MgGe0.375Si0.625As2 (I-42d), randomly substituted solid solution | DFT-r2SCAN | mean nearest-neighbour Ge–As distance 2.43 Å | mean nearest-neighbour Si–As distance 2.36 Å
DyRu2SiC (Cmcm), (001) surface, outermost layer DySi, subsurface Ru | DFT-r2SCAN | vacuum work function 3.3 eV
C6H18CoHgN4Sb2Se5 (P-1) | r2SCAN+rVV10 | exfoliation energy (E_exf) 19.4 meV/Å^2 | E_exf 21 meV atom⁻¹ | ionization potential (IP) of the isolated layer 3.79 eV
CaLaSb4 (Cmmm), (001) surface, outermost layer a half-occupied layer of Ca, subsurface 2 Sb | r2SCAN+rVV10 | vacuum work function 3.5 eV
InGa2N3 (Cmc2_1), Sn_In, Δμ from equilibrium with the host's decomposition products | r2SCAN with HSE06 band edges | ΔH_f (E_F = E_VBM + E_g/2) -0.27 eV
LaYb3S6 (P2_1/m), (10-2) surface, outermost layer La, subsurface S | r2SCAN+rVV10 | site-projected magnetic moment of the outermost Yb atoms 0.61 μ_B
HgIn4P4S (R3m), P vacancy, site 3a at 0 0 0.05, in the growth that favours it most | r2SCAN+rVV10 with HSE06 band edges | E_f(q = +3, E_F = E_VBM) 1.16 eV
elpasolite Cs2KFeF6, (111) surface, outermost layer a half-occupied layer of K, subsurface Cs, from the bulk band edges | DFT-HSE06 | valence band maximum below the vacuum level 6.3 eV
diamond (C), O_C-S_C associate | DFT-HSE06 (remark: O_C–S_C(-1) has rearranged away from the named sites) | total spin moment for q = -1 1 μ_B
Y1.5Zr4.5FeSb2 (P-62m), randomly substituted solid solution | r2SCAN+rVV10 (remark: The cell didn't keep the structure that is given, since the atoms of one kind of site moved 0.14 Å together, so its values are those of a distorted form) | cell volume per atom 23 Å3/atom
monoclinic HfO2, S_O-v_Hf associate | DFT-HSE06 (remark: S_O–v_Hf can rearrange into a lower defect) | metastable (2-/3-) thermodynamic transition level above the valence band edge 3.88 eV | metastable (2-/3-) thermodynamic transition level below the conduction band edge 1.81 eV | metastable (3-/4-) thermodynamic transition level above the valence band edge 3.00 eV | metastable (3-/4-) thermodynamic transition level below the conduction band edge 2.69 eV
half-Heusler LaPdBi, C_Bi | DFT-HSE06 | (0/1-) thermodynamic transition level above the valence band edge 0.00 eV | (0/1-) thermodynamic transition level below the conduction band edge 0.48 eV
cubic Hf3N4 (I-43d), (110) surface, outermost layer a half-occupied layer of Hf, subsurface HfN | DFT-r2SCAN | Hf surface-atom displacement along the outward normal, referenced to the slab center -0.25 Å
Ca5TeSe4 (I4/m), (110) surface, ending in CaTe over CaSe, from the bulk band edges | r2SCAN+rVV10 | valence band maximum below the vacuum level 5.4 eV
CaMgSi2O6 (C2/c), Al on Mg's site, in the growth that favours it most | r2SCAN with HSE06 band edges | E_f(q = +1, E_F = E_VBM) -3.89 eV | E_f(q = -1, E_F = E_VBM) 6.92 eV
CrB-type YGe (Cmcm), (110) surface, ending in Y over Ge | DFT-r2SCAN | Y surface-atom displacement along the outward normal, referenced to the slab center -0.23 Å